DFT results

CaF2 in Fm-3m, #225, migration of the Pt interstitial, fluorite-type, +2 charge state by DFT (r2SCAN) -> ΔEm for 3D migration 2.00 eV
Mg6SnO8 in Fm-3m, Sn on Mg's site by hybrid DFT (HSE06) (remark: further charges may be stable; The perfect crystal gains by a distortion that a defect or a carrier set off in another calculation, so it is probably unstable at 0 K, and these numbers are for the undistorted form) -> (2+/0) defect level above the top of the valence band 3.95 eV, (2+/0) defect level below the bottom of the conduction band 1.62 eV
CdZn2Te3 in Cc, #9, Zn_Cd defect, under the most favorable growth conditions for the defect by r²SCAN+rVV10 with HSE06 band edges -> defect formation energy ΔHD,q (q = 0, EF = EV) 0.03 eV
Tl2GeSe3 in P-1, Pb on Tl's site, site 2i at 0.25 0.18 0.89, in the growth that favours it most by r²SCAN+rVV10 with HSE06 band edges -> energy of defect formation with the Fermi level at the gap centre 0.45 eV